Computed values

monoclinic HfO<sub>2</sub> [P2<sub>1</sub>/c, #14], rhodium interstitial, charge +2, spin 1/2, about Ci symmetry, nucleus: O with 4 Hf at 2.18 to 2.28 Å, 2.61 Å from the atom with the most spin, mean of 2 alike | r²SCAN on HSE06 geometries (remark: the sign means little, as η is near 1) | oxygen-17 quadrupole coupling constant (QCC): -1.82 MHz
monoclinic Ga<sub>2</sub>O<sub>3</sub>, titanium on the gallium site, charge 0, spin 1/2, on the Ga site with 6 O at a mean 2.00 Å, about Cs symmetry, nucleus: O with 2 Ga at 1.84 Å and 1 Ti at 1.96 Å, 1.96 Å from the atom with the most spin | r²SCAN on HSE06 geometries | oxygen-17 quadrupole coupling constant (QCC): 4.93 MHz | local spin population from Voronoi analysis: -0.007 electrons
monoclinic O<sub>2</sub>Zr [P2<sub>1</sub>/c, #14], cobalt on the zirconium site, charge -1, spin 2, about C1 symmetry, nucleus: O with 1 Co at 1.95 Å and 2 Zr at 2.08 to 2.14 Å, 1.95 Å from the atom with the most spin | r²SCAN on HSE06 geometries | oxygen-17 quadrupole coupling constant (QCC): -2.50 MHz | local spin population from Voronoi analysis: 0.186 electrons
HfSiO4 [I41/amd], N on O's site next to P on Si's site, charge -1, spin 1/2, about C1 symmetry, nucleus: O with 1 Si at 1.61 Å and 2 Hf at 2.17 to 2.18 Å, 2.17 Å from the atom with the most spin | PBEsol on HSE06 geometries (remark: this charge is never the stable one; not a gapped ground state in this method; the sign means little, as η is near 1) | oxygen-17 quadrupole coupling constant (QCC): 2.48 MHz
alpha-Al<sub>2</sub>O<sub>3</sub>, zinc on the aluminum site next to magnesium on the aluminum site, charge 0, spin 1, about C1 symmetry, nucleus: O with 3 Al at 1.87 to 2.00 Å and 1 Zn at 2.05 Å, 2.63 Å from the atom with the most spin | r²SCAN on HSE06 geometries (remark: the sign means little, as η is near 1) | oxygen-17 quadrupole coupling constant (QCC): -2.94 MHz
hexagonal La2O3 [P-3m1], Al on La's site next to interstitial O, charge +1, spin 1/2, about C1 symmetry, nucleus: O with 1 O at 1.34 Å and 5 La at 2.69 to 3.00 Å, 1.34 Å from the atom with the most spin | r²SCAN on HSE06 geometries | oxygen-17 quadrupole coupling constant (QCC): -15.2 MHz | local spin population from Voronoi analysis: 0.278 electrons
HfZrO4 [Pc], C on O's site next to Si on Hf's site, polar orthorhombic phase, Hf and Zr in alternate (001) planes, charge -1, spin 1/2, on the O site with 2 Hf and 2 Zr at a mean 2.19 Å, about C1 symmetry, nucleus: O with 2 Zr at 2.12 to 2.26 Å and 2 Hf at 2.15 to 2.29 Å, 2.79 Å from the atom with the most spin | r²SCAN on HSE06 geometries (remark: this charge is never the stable one) | oxygen-17 quadrupole coupling constant (QCC): -1.07 MHz | local spin population from Voronoi analysis: 0.029 electrons
low quartz (O<sub>2</sub>Si), rhenium on the silicon site, charge 0, spin 1/2, about C2 symmetry, nucleus: O with 2 Si at 1.61 Å, 4.25 Å from the atom with the most spin, mean of 2 alike | r²SCAN on HSE06 geometries | oxygen-17 quadrupole coupling constant (QCC): -5.25 MHz | local spin population from Voronoi analysis: 0.001 electrons